Calculated properties

crystal & space group & system & theory & substitution energy [eV] \\
\hline
rhombohedral InGaZnO$_{4}$ (IGZO) & R3m & Cd substituting for Ga (Cd$_{\mathrm{Ga}}$), 1 in 4 & MACE-MPA-0 (machine-learned potential) & 3.09 \\